Computed values

Task: estimate the optB88-vdW//rev-vdW-DF2 result for SiH$_3$CH$_3$(ads) → SiH$_2$CH$_3$(ads) + H(ads) on Si-terminated PtSi(011), axes b < a < c, at an F precoverage of 7.6 nm⁻² (1.58 nm² surface supercell) (remark: the same calculation in rev-vdW-DF2 missed its lab check on clean surfaces' barriers; the layer has a lower arrangement that the search missed; the saddle has no imaginary mode on a rigid slab; the surface itself rearranges; counts from the reactant's rearranged layer; the top may be too high, as its layer is in a higher form than the reactant's; may include a further rebuilding of the surface; any barrier to entering the layer is left out).
Answer: TS energy vs. gas-phase reactant 0.18 eV

Task: estimate the r2SCAN+rVV10 on rev-vdW-DF2 geometries result for an ordered monolayer of the carboxylic acid C7H5F9O2 (R-COOH → RCOO* + ½ H2, R = 1H,1H,2H,2H-perfluorohexyl) on bare Au(111) (remark: not checked against measurements; without the herringbone reconstruction; a small difference, which magnifies errors).
Answer: reaction energy per additional molecule as coverage goes from 2.29 to 2.75 nm⁻² (negative if favourable) -0.2 eV and reaction energy per additional molecule as coverage goes from 2.75 to 3.43 nm⁻² (negative if favourable) -0.4 eV

Q: What does DFT (r2SCAN) give for P at the coincidence interface of Cu(111) with N-terminated wurtzite AlN(000-1) (substituting on the most open Cu site, one solute atom per 0.72 nm², matched at 13:9 surface cells, rotated by 13.9°, AlN strained by -2.2% and -2.2%) (remark: not checked against measurements; an idealized interface, with no sites tried inside the AlN; the cell's two interfaces act on each other across the thin layer)?
A: The E$_{seg}$ relative to a substitutional site in bulk Cu (negative if bound) is -0.41 eV.

Q: What does DD-PBE0 on HSE06 geometries give for a Bi substitutional ($\mathrm{Bi_{Si}}$) in silicon (charge 0, spin 1/2, about Td symmetry, nucleus: Si with 4 Si at 2.36 Å, 5.91 Å from the atom with the most spin, mean of 24 alike) (remark: the cell is far too small for this state; rough, as it's sensitive to the k-mesh; the isotropic part lacks core polarization)?
A: The Si-29 contact hyperfine constant is -6.74 MHz and the anisotropic ²⁹Si hyperfine constant b (A∥ = a + 2b) is -0.12 MHz.

Q: What does r2SCAN+rVV10 give for the reaction Si-OH + HBr → Si-Br + H2O of one molecule with one Si-OH bond in amorphous SiO$_2$ containing one OH for every six silicon atoms (simulated as Si$_{36}$O$_{75}$H$_6$) (cleavage of one 1.62 Å bond chosen for a low-lying transition state, between an attacked Si bonded to 4 O and a leaving O bonded to 1 H and 1 Si with a bond angle of 124°) (remark: this method missed its lab check on reaction energies; the glass is a bond-switching model)?
A: The Gibbs free energy of reaction at 25 °C with the byproduct released to the gas phase and each gas at 1 bar is 0.24 eV, the Gibbs free energy of reaction at 400 °C with the byproduct released to the gas phase and each gas at 1 bar is 0.22 eV and the Gibbs free energy of reaction at 900 °C with the byproduct released to the gas phase and each gas at 1 bar is 0.20 eV.

Task: estimate the r2SCAN+rVV10 result for TiSi$_2$(C54)(001), rearranged from the bare surface, at 23.0 adsorbed O per nm² (surface unit cell of 1.57 nm²) (remark: a rebuilt layer, which a real surface needn't reach).
Answer: broken back-bond count per simulation cell 67

Q: What does RPBE//r2SCAN+rVV10 give for the ligand transfer Cl* + Hacac → acac* + HCl, which hands acac to a top Zn atom (originally bonded to 4 Cl) on (100) surface of δ-ZnCl$_2$ (surface unit cell of 1.82 nm²) (remark: r2SCAN+rVV10 missed its lab check on barriers; a lower path may exist)?
A: The E(TS) − E(adsorbed state) is 1.78 eV, the transition-state energy relative to the separated reactants is 2.01 eV and the activation energy of the reverse reaction, measured from the adsorbed products is 0.26 eV.

Q: What does PBEsol ΔSCF on HSE06 geometries give for an added F atom (bonded to 1 Si at 1.57 Å; 1.5 Å into the amorphous SiO2 from the interface) at an O vacancy with added 2 F (charge 0; 0.1 Å into the amorphous SiO2 from the interface) in a stack of interface model of monoclinic HfO$_2$(001) on a-SiO$_2$ (remark: atoms' shifts narrowly missed their lab check; one small model of the interface; atoms move off their sites)?
A: The core-level F 1s binding energy (from the valence band maximum of monoclinic HfO2, calibrated to one measured line) is 684.26 eV.

Task: estimate the BEEF-vdW on rev-vdW-DF2 geometries result for an ordered monolayer of the phosphonic acid C12H24F3O3P (R-PO(OH)2 → RPO3H* + H*, R = 12,12,12-trifluorododecyl, H* on a surface anion) on bare rutile SnO2(110) (4.66 molecules per nm², 2 per cell) (remark: this kind of calculation missed its lab check; sensitive to the slab's thickness; such changes were mostly too negative; not every molecule is bonded to the surface).
Answer: change in work function after coating, taken as the vacuum-level step with band bending neglected -0.16 eV

Task: estimate the r2SCAN on HSE06 geometries result for W on Hf's site in HfO2 in Pca21 (charge -1, spin 3/2, about C1 symmetry, nucleus: O with 2 Hf at 2.09 to 2.11 Å and 1 W at 2.13 Å, 2.13 Å from the atom with the most spin) (remark: the electron may be partly the host's own; in a test radical the isotropic part was over 25% off the all-electron value).
Answer: isotropic hyperfine parameter a for ¹⁷O -2.02 MHz and anisotropic ¹⁷O hyperfine coupling constant b (A∥ = a + 2b) 1.38 MHz

Q: What does HSE06 ΔSCF on r2SCAN+rVV10 geometries give for a surface O atom (bonded to H and 2 La, and to In of the adsorbate; donating an H bond to O; 0.2 Å above the adsorbate-free surface's top heavy atom) beside the adsorbed product of the step O-H* + InMe3 → O-InMe2* + CH4 on (0001) face of hexagonal-phase La$_2$O$_3$ after hydroxylation, with OH at an areal density of 10.0 nm⁻² (adsorbed at an areal density of 0.83/nm²) (remark: its lab check passed, but had no case like this; one of several forms of this termination; the surface is metastable, as it has a lower form; the substrate's O line converged slowly; the product may have lower forms; a little less sure, as it converged slowly)?
A: The O 1s CLS relative to the substrate component is 2.38 eV.

Q: What does RPBE//rev-vdW-DF2 give for bond scission in SiH$_3$CH$_3$* to give CH$_3$* and SiH$_3$* on Si-terminated TaSi$_2$(10-12) with a pre-existing Ta adlayer of 17.7 atoms per nm² (1.53 nm² surface supercell) (remark: the layer has a lower arrangement that the search missed; the barrier may be too high, as the path starts above the reactants' lowest state)?
A: The TS energy vs. gas-phase reactant is -1.41 eV.